[HSE06 on r2SCAN geometries] aluminium nitride (AlN) (space group P63mc), O_i at the threading screw dislocation (b = c), Burgers vector b = [0001], ξ ∥ [0001], most stable core structure found, defect spacing of 10.0 Å along the dislocation line (remark: not checked against measurements): (0/-2) transition level above the bulk valence band maximum for the defect in bulk material = 3.32 eV
[optB88-vdW//rev-vdW-DF2] reaction Al(N(CH3)2)(acac)* → Al(acac)* + N(CH3)2* on Al-terminated Ni2Al3(10-11), acac: acetylacetonate (remark: this method puts whole depositions too far uphill): ΔE_rxn (species adsorbed separately) = 0.00 eV
[r2SCAN+rVV10] regular Hf–O bond near the a-HfO2/monolayer MoS2 interface, 2.1 Å into the amorphous HfO2 from interface 1, total charge 0, reaction: Hf-O + HF → Hf-F + H-O (remark: one path at one site in one model; the start was held apart, and is no minimum; not checked against measurements): energy difference between final and initial states, E_f − E_i = -1.31 eV
[RPBE//rev-vdW-DF2] decomposition of Co(CH2CHCH2)(CO)3* to Co(CH2CHCH)(CO)3* + H* over Co/Si-terminated CoSi(100) in the presence of coadsorbed CH3 (5.1 nm⁻²), cell cross-section 1.56 nm^2: E_TS relative to the gas-phase reactant = 1.55 eV, ΔE_a,app (covered − clean), with gas-phase reference states = 1.44 eV
[DFT-HSE06] ordered Hf0.5Zr0.5O2 (space group Pc), Sc–Si defect pair (Sc_Hf–Si_Hf), polar orthorhombic phase, Hf and Zr in alternate (001) planes, charge 0, spin 1/2, about C1 symmetry, nucleus: O with 1 Sc at 2.04 Å, 1 Zr at 2.10 Å and 1 Hf at 2.17 Å, 2.93 Å from the atom with the most spin (remark: a lower, rearranged state exists): ¹⁷O A-tensor eigenvalue of smallest magnitude = -0.96 MHz, intermediate-magnitude principal value of the ¹⁷O hyperfine tensor = -1.04 MHz, principal component of A(¹⁷O) with the largest absolute value = -12.0 MHz, core correction A_1c to the ¹⁷O Fermi-contact hyperfine coupling = 2.90 MHz
[LAK on r2SCAN geometries] amorphous In-Ga-Zn oxide (In:Ga:Zn = 10:1:1), O atom (bonded to 1 In, 1 Ga and 1 Zn; 3.98 Å from the defect) at an O vacancy (charge +2; the missing O was bonded to 3 In and 1 Zn; nearest metals In at 2.0 Å, Zn at 2.2 Å, In at 2.2 Å, In at 2.9 Å and Zn at 3.1 Å) (remark: such values missed their lab check; a learned potential made the glass; includes a lasting rearrangement of the glass): C_Q(¹⁷O) = 4.38 MHz
[HISS] O-vacancy–2H complex near the interface of an amorphous HfO2 overlayer on monolayer WS2, within non-crystalline HfO2, 1.1 Å from interface no. 1 (remark: one site in one model; not checked against measurements): binding energy against dissociation into 2 free H atoms (positive = bound), with charge +1 conserved = 4.15 eV
[DFT-PBEsol] amorphous InGaZnO4 with a surface OH density of 6.9 nm⁻², band of the Ga-O stretch of OH bonded to Ga (one mode per cell) at the reacting site before the step O-H* + SiH3(NiPr2) → O-SiH3* + HNiPr2, supercell cross-section 1.2 nm² (remark: not checked against measurements; one small patch, and a learned potential made the glass; rough, from few k-points): in-plane IR intensity per cell (x + y) = 76 km/mol
[DD-r2SCAN + one-dimensional multiphonon theory with HSE06 coupling] monoclinic HfO2 (space group P21/c), Nb on Hf's site next to interstitial H, net spin 1 μB at charge +1 and 0 μB at charge 0, in a metastable form at charge +1 (remark: a lower electronic state was found; one vibration describes it poorly; near or past the s-wave limit, so it only shows fast capture; such values missed their lab check badly, and real capture can be far faster): σ_n(T = 300 K) for direct multiphonon capture of an electron at a defect of charge +1 = 1.5e-12 cm²
[RPBE//rev-vdW-DF2] elementary step HCOOH* → HCO* + OH* on Ru(0001) at an Cl precoverage of 5.9 nm⁻², cell cross-section 1.02 nm^2 (remark: the barrier may be too high, as the path starts above the reactants' lowest state): E_TS − E_IS, with the adsorbed reactant as initial state = 1.22 eV, activation barrier for the back reaction starting from separately adsorbed products = 0.80 eV, ΔE_a,app (covered − clean), with gas-phase reference states = 0.79 eV
[rev-vdW-DF2] NiCl adsorbed on the Si-terminated NiSi2(111) surface precovered with 15.6 Si atoms/nm², cell cross-section 1.15 nm^2 (remark: this method missed its lab check on clean surfaces; an adsorbed state may be short-lived): formation energy, ΔE_form, using solid Ni, HCl gas and H2 gas as references = -0.97 eV, change in adsorbate binding energy from the clean surface (positive = weakened, negative = strengthened) = 0.38 eV
[ωB97X-D3(BJ)] gas-phase abstraction Rh(EtCp)(CO)2 + H → Rh(cyclo[C(CH2CH2)CHCHCHCH])(CO)2 + H2: d(C-H) for the reacting bond of reactant 1 = 1.10 Å, first-reactant Mayer bond order for the C–H bond that undergoes reaction = 0.97, Rh Hirshfeld charge (first reactant) = 0.21 e, Hirshfeld partial charge on C at the reaction center of the first reactant = -0.12 e
[DD-PBE0 on HSE06 geometries] beta-Si3N4 (space group P63/m), O on N's site next to Si on N's site, charge -1, spin 1/2, on the N site with 3 Si at a mean 1.74 Å and the N site with 3 Si at a mean 1.74 Å, about C1 symmetry, nucleus: N with 3 Si at 1.72 to 1.78 Å, 1.78 Å from the atom with the most spin: ¹⁴N isotropic hyperfine coupling constant = 15.1 MHz, dipolar hyperfine coupling T of ¹⁴N (A∥ = A_iso + 2T) = 1.80 MHz, C_Q(¹⁴N) = -2.22 MHz, Voronoi atomic spin population ρ = 0.040 electrons
[rev-vdW-DF2] SiH2Cl2/CO-covered δ-Ni2Si(100) (b < a < c, Ni-terminated, 5.7 CO/nm²), cell cross-section 1.05 nm^2 (remark: this method missed its lab check on clean surfaces; the layer rearranges into a higher form than its reference, and a lower one may exist; an adsorbed state may be short-lived): binding energy to the surface (negative if bound) = -1.29 eV
[LAK on r2SCAN geometries] amorphous In-Ga-Zn oxide (In:Ga:Zn = 1:4:1), O atom (bonded to 3 Ga and 1 Zn at 1.96 to 2.01 Å), defect-free, quenched sample 5 (remark: such values missed their lab check; a learned potential made the glass): C_Q(¹⁷O) = -2.75 MHz
[HSE06 on r2SCAN geometries] amorphous Ga-Zn mixed oxide with a molar Ga-to-Zn ratio of 1:1, Zn atom (bonded to 4 O; 3.43 Å from the defect) at interstitial H (charge -1; as H on metal; nearest metals Ga at 1.6 Å, Ga at 2.5 Å, Zn at 2.7 Å, Ga at 2.8 Å and Zn at 3.0 Å) (remark: such values missed their lab check; a learned potential made the glass; usually not the lowest form at this charge; includes a lasting rearrangement of the glass): zinc-67 quadrupolar coupling C_Q = 22.2 MHz
[PBEsol on HSE06 geometries] 4H-carborundum (space group P63mc), Al–Sc defect pair (Al_Si–Sc_Si), 4H polytype, charge -1, spin 1/2, on the hexagonal site of Si and the quasi-cubic site of Si, about Cs symmetry, nucleus: Si with 4 C at 1.83 to 1.88 Å, 1.83 Å from the atom with the most spin, mean of 2 alike (remark: the isotropic part lacks core polarization): isotropic ²⁹Si hyperfine parameter A_iso = 18.0 MHz, A_dip(²⁹Si) (A∥ = A_iso + 2A_dip) = 0.26 MHz
[HSE06 on r2SCAN geometries] a-InGaZnO (In:Ga:Zn = 2:1:2), Zn atom (bonded to 4 O; 3.55 Å from the defect) at an O vacancy (charge 0; the missing O was bonded to 3 In and 1 Zn; nearest metals In at 1.7 Å, Zn at 1.8 Å, In at 2.1 Å, In at 2.6 Å and Zn at 3.5 Å) (remark: such values missed their lab check; a learned potential made the glass): zinc-67 quadrupolar coupling C_Q = 16.4 MHz
[DFT-HSE06] near-interface oxygen vacancy in a-La2O3/a-SiO2, 2-coordinated site (all Si) in amorphous SiO2, 3.3 Å away from interface 2 (remark: one site in one model): net magnetic moment (spin only) in charge state +1 = 1 Bohr magnetons, d(Si–Si), shortest across the vacancy in the +1 charge state = 3.92 Å, max. Hirshfeld spin per atom (Si, q = +1) = 0.65 Bohr magnetons
[LAK on r2SCAN+rVV10 geometries] 2H-stacked MoS2 (P63/mmc) in which ruthenium substitutes for 4.17% of the molybdenum atoms (impurity density 7.7×10²⁰ cm⁻³), bulk, neutral dopants in a periodic supercell, pristine r2SCAN+rVV10 lattice constants, C2v site symmetry, SOC neglected (remark: not checked against measurements; another form is close in energy, and other methods may prefer it): energy of the conduction valley at K relative to the band edge in the undoped host = 0.040 eV, Δ(E_K − E_CBM) of the conduction valley at K on doping = -0.022 eV
[DFT-PBEsol] bare Mo(110) surface, band of the C-C stretch of CH bonded to two C and Mo (mixed with the C-C stretch of CH bonded to two C and two Mo; bend of CH bonded to two C and two Mo; one mode per cell) at the reacting site after the step RuCp2 → Ru(C5H5)* + C5H5*, supercell cross-section 1.1 nm² (remark: not checked against measurements; the product may have lower forms): IR band intensity per simulation cell (electric field along the surface normal) = 2.0 km/mol
[rev-vdW-DF2] SiH2I* ⟶ SiH2* + I* on the Si-terminated ZrSi2(021) surface (c < a < b) (remark: this method missed its lab check; a pose with a barely broken bond is lower): E_TS − E_IS, with the adsorbed reactant as initial state = 0.19 eV
[r2SCAN with semicore states] amorphous In-Zn mixed oxide with a molar In-to-Zn ratio of 1:2, Zn atom (bonded to 4 O at 1.93 to 2.13 Å), defect-free, melt-quenched sample 6 (remark: such values missed their lab check; a learned potential made the glass): zinc-67 quadrupolar coupling C_Q = 19.8 MHz
[r2SCAN ΔSCF on r2SCAN+rVV10 geometries] hydroxylated bixbyite Y2O3(111) surface with 3.1 bridging OH groups per nm², N atom (in C6H18N3Ti; bonded to 2 C and Ti) of the adsorbed product of the step O-H* + Ti(NMe2)4 → O-Ti(NMe2)3* + HNMe2, coverage 0.52 × 10¹⁴ cm⁻² (remark: its lab check passed, but had no case like this; the product may have lower forms): N 1s binding energy (referenced to the vacuum level of the adsorbate-free surface, calibrated to one measured line) = 402.38 eV